Calculated properties

- H-modified TiN(100) (5.6 H nm⁻² added to the bare surface), recoil ejection of TiH from the surface, TiH (bridging ligands included) given a 9.044 eV kick normal to and out of the surface, 4 Ti-N and 3 H-Ti bonds to the surface, Ti lying 2.37 Å below the top atom, 0.71 nm² lateral cell, 0 K, one MD run: r2SCAN molecular dynamics outward normal displacement Δz of TiH at 97.67 fs 3.52 Å, outward normal displacement Δz of TiH at 127.53 fs 4.02 Å, outward normal displacement Δz of TiH at 161.4 fs 4.52 Å